[DFT (r2SCAN)] ZrPd2O6 (space group P-31m, trigonal), calculated at 600 K: frequency at which the normalised accumulated lattice thermal conductivity for 100 nm crystallites reaches 50% = 114 cm⁻¹, frequency at which the normalised accumulated lattice thermal conductivity for 100 nm crystallites reaches 90% = 270 cm⁻¹
[DFT (r2SCAN)] SrTiV2O8 (space group C2/m): static k value = 21.6
[DFT (r2SCAN)] YMgInS4 (space group Imma): Y root mean square displacement (1D RMSD) at 298 K = 0.101 angstrom, Mg root mean square displacement (1D RMSD) at 298 K = 0.117 angstrom, In root mean square displacement (1D RMSD) at 298 K = 0.098 angstrom, S root mean square displacement (1D RMSD) at 298 K = 0.101 angstrom
[HSE06 + SOC] GaTe (space group R3m), electrons: peak τ-scaled power factor σS²/τ at 300 K = 7.7 ×10¹⁰ W/(m K² s), peak τ-scaled power factor σS²/τ at 600 K = 24 ×10¹⁰ W/(m K² s), peak τ-scaled power factor σS²/τ at 900 K = 49 ×10¹⁰ W/(m K² s)
[r²SCAN + SOC] MgRuSn4 (space group I4/mcm) (remark: The undoped crystal's own electrons and holes change the coefficient by 10 μV/K or more up to 10²¹ per cm³ at 300 K, up to 10²¹ at 600 K and up to 10²¹ at 900 K, and the second set's often at heavier doping and lower temperature too. Those values, of which some even have their sign reversed, hang on the overlap, and on giving electrons and holes the same relaxation time. HSE06 gives these bands no gap): n_i(300 K) = 5.2e+20 per cm³, n_i(600 K) = 6e+20 per cm³, n_i(900 K) = 7e+20 per cm³
[r²SCAN+rVV10] Ba2HOBr (space group P3m1, trigonal), calculated at 600 K: third- to second-order force ratio F_3/F_2 in percent at classical thermal displacements = 29, percent of heat-carrying phonon scattering due to four-phonon processes = 19, percent of lattice heat conduction due to interband phonon tunneling = 7
[r²SCAN + SOC] ZnBa2N2 (space group I4/mmm, tetragonal), holes (remark: The undoped crystal's own electrons and holes change the coefficient by 10 μV/K or more up to 10¹⁸ per cm³ at 600 K and up to 10¹⁹ at 900 K, and the second set's often at heavier doping and lower temperature too. Those values, of which some even have their sign reversed, hang on the gap, and on giving electrons and holes the same relaxation time. r2SCAN usually makes a gap too narrow. HSE06 gives these bands a gap of 1.21 eV): thermoelectric power at 300 K and a carrier density of 1e+18 cm⁻³ = 542 uV/K, thermoelectric power at 300 K and a carrier density of 1e+19 cm⁻³ = 350 uV/K, thermoelectric power at 300 K and a carrier density of 1e+20 cm⁻³ = 202 uV/K, thermoelectric power at 300 K and a carrier density of 1e+21 cm⁻³ = 99 uV/K
[DFT (r2SCAN)] Y2Te4O11 (space group C2/c, monoclinic): static k value = 22.1